{"formula": "SrIn₅", "sg": "Cmmm, #65", "xc": "r2SCAN+SOC", "density of states within about 0.2 eV of the Fermi energy [states/eV per atom]": 0.362}
{"formula": "Mg₃Pd₃Ga₂", "sg": "Cmcm, #63", "xc": "HSE12s", "density of states within about 0.4 eV of the Fermi energy [states/eV per atom]": 0.298}
{"formula": "HgZn3S4", "sg": "R3m", "case": "neutral Hg-on-Zn antisite (site 2 of 6), 48-atom cell, from the pure elements", "xc": "r2SCAN+SOC", "remark": "doubtful: it includes the strain energy of another functional's geometry", "energy of formation [eV]": 1.43}
{"formula": "CsCl-type RhIn", "sg": "Pm-3m", "xc": "WC", "density of states within about 0.4 eV of the Fermi energy [states/eV per atom]": 0.515}
{"formula": "Sr₂AlGeAs(100) surface", "sg": "P2₁/m, #11", "case": "14.6 Å thin film", "xc": "r²SCAN", "electron affinity χ [eV]": 2.87}
{"formula": "Zr₂Pt₂GaAl", "sg": "P6̄m2, #187", "case": "point defect Ge_Ga, site fraction 1/6", "xc": "r²SCAN", "density of states within about 0.4 eV of the Fermi energy [states/eV per atom]": 0.608}
{"formula": "V₂O₅ (divanadium pentoxide)", "sg": "C2/m, #12", "case": "point defect N_O (3-fold site), site fraction 1/20", "xc": "GGA-PBEsol", "substitution energy [eV]": 4.65}
{"formula": "Nb3In", "sg": "Pm-3n", "case": "Ag substituting for In, 1 in 8", "xc": "r²SCAN", "substitution energy [eV]": 1.04}
{"formula": "LiLa₂FeO₆", "sg": "R3̄, #148", "case": "point defect Ti_La, site fraction 1/8", "xc": "GGA-PBEsol", "remark": "not the ground state", "net magnetic moment of the simulation cell (spin only) [μB]": 11, "maximum site-projected spin moment [μB]": 2.062}
{"formula": "ZrPt2Ag", "sg": "I4/mmm", "case": "Ir substituting for Pt, 1 in 16", "xc": "r2SCAN+SOC", "density of states within about 0.4 eV of the Fermi energy [states/eV per atom]": 0.364}
{"formula": "Sr₂MgZnBi₄", "sg": "C2, #5", "case": "neutral point defect Zn_Mg, 32-atom simulation cell", "xc": "r²SCAN", "average displacement of first-nearest-neighbor atoms away from the defect site [Å]": -0.022, "maximum atomic displacement in the host lattice [Å]": 0.061}
{"formula": "roterbärite (CuPdBiSe₃)", "case": "(010) face, 7.9 Å thin film", "xc": "r²SCAN", "calculated minimum direct band gap [eV]": 0.312}
{"formula": "BeCd3S4", "sg": "I-42m", "xc": "HSE", "unit-cell edge length a [Å]": 5.632, "lattice parameter c [Å]": 11.13, "mass density [g/cm^3]": 4.463, "mean nearest-neighbour distance [Å]": 2.287, "smallest interatomic separation [Å]": 2.134}
{"formula": "VNCl₄", "sg": "P1̄, #2", "case": "point defect Si_N, site fraction 1/6", "xc": "optB88-vdW", "net magnetic moment of the simulation cell (spin only) [μB]": 3, "maximum site-projected spin moment [μB]": 1.988}
{"formula": "Cd₅S₄Se", "sg": "R3̄m, #166", "case": "neutral point defect Se_Cd (site 3 of 3), 30-atom simulation cell", "xc": "HSE", "calculated largest eigenvalue gap in the neighborhood of the Fermi level [eV]": 1.078, "calculated electronic gap between occupied and empty levels [eV]": 1.078}
{"formula": "Mg14CuAl", "sg": "P-6m2", "case": "neutral Al interstitial, 48-atom cell", "xc": "r²SCAN", "density of states within about 0.4 eV of the Fermi energy [states/eV per atom]": 0.356}
{"formula": "Cd₃Zn₄O₇", "sg": "Cm, #8", "case": "point defect Al_Zn (site 3 of 4), site fraction 1/12", "xc": "r²SCAN", "unit-cell edge length a [Å]": 5.761, "unit cell dimension b [Å]": 3.326, "lattice parameter c [Å]": 19.82, "⟨d⟩ from the doped site to its 4 NNs [Å]": 1.811, "volumetric strain based on volume per atom [%]": -0.441}
{"formula": "Sc6PtSeS", "sg": "P-6", "xc": "r²SCAN", "density of states within about 0.4 eV of the Fermi energy [states/eV per atom]": 0.976, "maximum zone-centre vibrational frequency of the computational cell [1/cm]": 275.9, "ΔH_mix relative to Sc₆PtSe₂ (P6̄2m) and Sc₆PtS₂ (P6̄2m) [meV per atom]": 1.478}
{"formula": "CaGeO3", "sg": "R-3", "case": "(11-20) surface, 7.7 Å film", "xc": "GGA-PBEsol", "electron affinity χ [eV]": 3.30}
{"formula": "ZrTiPd", "sg": "I4mm, #107", "case": "point defect Hf_Ti, site fraction 1/9", "xc": "GGA-PBEsol", "substitution energy [eV]": -0.12}
{"formula": "Sc₄O(110) surface", "sg": "Cmce, #64", "case": "11.2 Å thin film", "xc": "HSE", "calculated E_gap [eV]": 0.00}
{"formula": "OsGa₂", "sg": "Fddd, #70", "case": "neutral point defect V_Os, 36-site supercell, μ_Ga at the Ga-rich limit", "xc": "HSE", "remark": "doubtful: it includes the strain energy of another functional's geometry", "energy of formation [eV]": 1.50}
{"formula": "Zr₇In", "sg": "Fm3̄m, #225", "case": "neutral point defect Zrᵢ, 32-site supercell, μ_In at the In-rich limit", "xc": "HSE", "remark": "doubtful: it includes the strain energy of another functional's geometry", "energy of formation [eV]": 3.29}
{"formula": "PtAg₃Zn₄(110) surface", "sg": "P4/mmm, #123", "case": "10.2 Å thin film", "xc": "GGA-PBEsol", "workfunction [eV]": 4.68}